DFT results

Calculations on the (1 1 1) face of A15 IrV₃ [Pm3̄n] with r²SCAN yield a surface energy of 3.43 J/m². With r²SCAN, we obtain for the (111) surface of Ti2ZnAl [P4/mmm] a surface energy of 1.79 J/m². Calculations on the (0001) face of octalithium plumbate [R3̄] with r²SCAN yield a surface energy of 0.61 J/m². Calculations on the (110) surface of RaAg2GeS4 [I-42m] with r2SCAN+rVV10 yield a surface energy of 0.66 J/m². With r²SCAN, we obtain for the (2 0 1̄) face of lanthanum dititanate [C2/m] a surface energy of 0.71 J/m². Calculations on the (1 0 2) face of cesium trifluoromethanolate [P2₁/c] with r2SCAN+rVV10 yield a surface energy of 0.17 J/m². With r2SCAN+rVV10, we obtain for the (0 1 0) face of Zn₃Se₂S [Cc] a surface energy of 0.59 J/m². Calculations on the (010) surface of Ba3Ge2B6O16 [P-1] with r²SCAN yield a surface energy of 0.74 J/m². Calculations on the (2 1 0) face of CdCa₃Te₄ [P4̄3m] with r2SCAN+rVV10 yield a surface energy of 0.50 J/m². With r²SCAN, we obtain for the (3 1 1) face of Cd₆PbO₈ [Fm3̄m] (remark: may be polar) a surface energy of 1.08 J/m². Calculations on the (0 1 0) face of Ta₇P₁₆O₅₆ [P1̄] with r²SCAN yield a surface energy of 0.72 J/m². With r2SCAN+rVV10, we obtain for the (310) surface of Mg2Sn2AsP3 [C2] (remark: may be polar) a surface energy of 0.96 J/m². With r²SCAN, we obtain for the (11-2) surface of Co19Si8B4 [C2] a surface energy of 2.31 J/m². With r²SCAN, we obtain for the (1 3 2) face of GaCo₆Mn₅ [Cmmm] a surface energy of 2.31 J/m². Calculations on the (1 1 0) face of Ta₃LiO₈ [C2/c] with r²SCAN yield a surface energy of 1.01 J/m². With r2SCAN+U, we obtain for the (1 0 1) face of Ga₂Sr₃P₄ [C2/c] a surface energy of 0.51 J/m².